First-principles data

1. CaAl4As4S (P3m1, no. 156), compare: mixture: BEEF-vdW against the same mixture relaxed again BEEF-vdW decomposition energy ΔEd (compound minus competing-phase mixture) 49 meV per atom
2. HfMn2C2 (P-3m1, no. 164), compare: mixture: BEEF-vdW against the same mixture relaxed again BEEF-vdW decomposition energy ΔEd (compound minus competing-phase mixture) 45 meV per atom
3. TiMo4Ga2 (Pmm2), compare: mixture: BEEF-vdW against the same mixture relaxed again BEEF-vdW decomposition energy ΔEd (compound minus competing-phase mixture) 5 meV per atom
4. BaLa5Ir3 (P21/m, no. 11), compare: mixture: BEEF-vdW against the same mixture relaxed again BEEF-vdW decomposition energy ΔEd (compound minus competing-phase mixture) 38 meV per atom
5. SrSc3As3 (C2/m), compare: mixture: BEEF-vdW against the same mixture relaxed again BEEF-vdW decomposition energy ΔEd (compound minus competing-phase mixture) 31 meV per atom
6. ZrGe3 (Cmcm, no. 63), compare: mixture: BEEF-vdW against the same mixture relaxed again BEEF-vdW decomposition energy ΔEd (compound minus competing-phase mixture) 92 meV per atom
7. Nb3N2 (R-3c, no. 167), compare: mixture: BEEF-vdW against the same mixture relaxed again BEEF-vdW decomposition energy ΔEd (compound minus competing-phase mixture) 27 meV per atom
8. BaMgO2 (P3121), compare: mixture: BEEF-vdW against the same mixture relaxed again BEEF-vdW decomposition energy ΔEd (compound minus competing-phase mixture) 39 meV per atom
9. LaCmAu2 (P21/m), compare: mixture: BEEF-vdW against the same mixture relaxed again BEEF-vdW decomposition energy ΔEd (compound minus competing-phase mixture) 3 meV per atom